Calculated properties

Zr2N [I41/amd] by BEEF-vdW (remark: doubtful: it includes the strain energy of another functional's geometry) -> formation energy -1.20 eV/atom
Pb4Ti2ZrSnO12 [Fmm2] by hybrid DFT (HSE06) -> formation energy -2.16 eV/atom
Sc3CoIn3Ge2 [P-62m] by DFT (r2SCAN) -> formation energy -0.54 eV/atom
Cd3SnSe4 [I-42m] by hybrid DFT (HSE06) -> formation energy -0.58 eV/atom